compound; space group; case; functional; result
orthorhombic ordered W₀.₇₅Mo₀.₂₅Si₂; Cmmm; (010) surface plane, 11.7 Å film; r²SCAN; surface energy per unit area 2.62 J m⁻²
monoclinic Sn₄Ni₃Co₃Te₃S; Cm; -; SevenNet-l3i5 (machine-learned potential); average volume per atom 18.9 Å³ per atom